crystal; space group; functional; result
monoclinic Ga4 Sr3 Zn7; #12; r2SCAN; "interband ε2 (0.5 eV) 53; interband ε2 (0.75 eV) 53; interband ε2 (1 eV) 48; interband ε2 (1.25 eV) 43; interband ε2 (1.5 eV) 34; interband ε2 (2 eV) 22"
Sr3Sc2ZrAs6; C2/m; r²SCAN+rVV10; "interband ε2 (0.5 eV) 13; interband ε2 (0.75 eV) 20; interband ε2 (1 eV) 9.2; interband ε2 (1.25 eV) 11; interband ε2 (1.5 eV) 11; interband ε2 (2 eV) 9.4"
MgScZr2N4; Imma; r2SCAN; "interband ε2 (3 eV) 2.9; interband ε2 (5 eV) 3.4"
orthorhombic Ga3 La1 Sc1; #63; r2SCAN; "interband ε2 (3 eV) 14; interband ε2 (5 eV) 11"
tetragonal Ru2 Ta1 Y1; #123; r2SCAN; "interband ε2 (3 eV) 18; interband ε2 (5 eV) 12"
tetragonal Al3 Mg1 Pt4 Sr2; #115; r2SCAN; "interband ε2 (3 eV) 5.7; interband ε2 (5 eV) 4.8"
tetragonal Mg1 Ni3 Zn4; #123; r2SCAN; "interband ε2 (0.5 eV) 86; interband ε2 (0.75 eV) 34; interband ε2 (1 eV) 22; interband ε2 (1.25 eV) 16; interband ε2 (1.5 eV) 13; interband ε2 (2 eV) 10"
YCu9Ga2; I41/amd; r2SCAN; "interband ε2 (0.5 eV) 186; interband ε2 (0.75 eV) 73; interband ε2 (1 eV) 39; interband ε2 (1.25 eV) 20; interband ε2 (1.5 eV) 13; interband ε2 (2 eV) 9.4"
hexagonal As1 Pd1 Y1; #194; r2SCAN; "interband ε2 (0.5 eV) 18; interband ε2 (0.75 eV) 4.0; interband ε2 (1 eV) 2.5; interband ε2 (1.25 eV) 20; interband ε2 (1.5 eV) 24; interband ε2 (2 eV) 19"
monoclinic Al3 Mo2 Ti4; #12; r2SCAN; "interband ε2 (3 eV) 19; interband ε2 (5 eV) 10"
orthorhombic Ga1 La4 N1 Zn1; #63; r2SCAN; "interband ε2 (3 eV) 9.1; interband ε2 (5 eV) 5.7"
tetragonal Au1 Pd1 Zn5; #123; r2SCAN; "interband ε2 (3 eV) 6.8; interband ε2 (5 eV) 4.3"
Sc4AgS2; Cmcm; r2SCAN; "interband ε2 (0.5 eV) 49; interband ε2 (0.75 eV) 35; interband ε2 (1 eV) 31; interband ε2 (1.25 eV) 20; interband ε2 (1.5 eV) 17; interband ε2 (2 eV) 11"
tetragonal Ba2 Ca1 Pd4 Sb3; #115; r²SCAN+rVV10; "interband ε2 (0.5 eV) 36; interband ε2 (0.75 eV) 26; interband ε2 (1 eV) 16; interband ε2 (1.25 eV) 13; interband ε2 (1.5 eV) 18; interband ε2 (2 eV) 10"
tetragonal Fe2 Ti1 Zn1; #123; r2SCAN; "interband ε2 (3 eV) 17; interband ε2 (5 eV) 5.3"
TaAuAl2; P4/mmm; r2SCAN; "interband ε2 (0.5 eV) 28; interband ε2 (0.75 eV) 22; interband ε2 (1 eV) 19; interband ε2 (1.25 eV) 16; interband ε2 (1.5 eV) 17; interband ε2 (2 eV) 14"
monoclinic C2 N2 O1 Sc6; #12; r2SCAN; "interband ε2 (3 eV) 6.5; interband ε2 (5 eV) 7.9"
tetragonal Ga3 Ni2 Rh1; #123; r2SCAN; "interband ε2 (0.5 eV) 49; interband ε2 (0.75 eV) 36; interband ε2 (1 eV) 26; interband ε2 (1.25 eV) 20; interband ε2 (1.5 eV) 11; interband ε2 (2 eV) 12"
Mg5Al2; Ibam; r2SCAN; "interband ε2 (0.5 eV) 61; interband ε2 (0.75 eV) 32; interband ε2 (1 eV) 38; interband ε2 (1.25 eV) 77; interband ε2 (1.5 eV) 70; interband ε2 (2 eV) 30"
monoclinic In1 Mg1 Sr1; #12; r2SCAN; "interband ε2 (3 eV) 8.8; interband ε2 (5 eV) 3.2"
BaHfAu2Ga2; P-6m2; r2SCAN; "interband ε2 (0.5 eV) 17; interband ε2 (0.75 eV) 14; interband ε2 (1 eV) 17; interband ε2 (1.25 eV) 20; interband ε2 (1.5 eV) 25; interband ε2 (2 eV) 15"
In3Ga8Sn; P3m1; r2SCAN; "interband ε2 (0.5 eV) 313; interband ε2 (0.75 eV) 150; interband ε2 (1 eV) 94; interband ε2 (1.25 eV) 61; interband ε2 (1.5 eV) 36; interband ε2 (2 eV) 15"
Sc2TiNiCu2Al3; Amm2; r2SCAN; "interband ε2 (0.5 eV) 35; interband ε2 (0.75 eV) 35; interband ε2 (1 eV) 37; interband ε2 (1.25 eV) 37; interband ε2 (1.5 eV) 31; interband ε2 (2 eV) 22"
tetragonal B2 Co1 Ni1 Y1; #119; r2SCAN; "interband ε2 (0.5 eV) 19; interband ε2 (0.75 eV) 29; interband ε2 (1 eV) 37; interband ε2 (1.25 eV) 23; interband ε2 (1.5 eV) 15; interband ε2 (2 eV) 16"